Simulation summary

| formula | space group | system | theory | calculated E_g [eV] |
|---|---|---|---|---|
| Ta8Mo | I4/mmm | (101) surface plane, film thickness 12.3 Å | vdW-DF-C09 | 0.00 |
| TaFePt2 | I4/mmm | (100) surface, 7.7 Å film | HISS | 0.00 |
| La2AuCu | - | (110) surface slab, thickness t ≈ 8 Å (ordered-cell indices), Pt substitution at the outermost Au sites | DFT-HSE06 | 0.00 |
| Sc4Hf3Zr3Co4 | P-1 | - | DFT-PBEsol | 0.00 |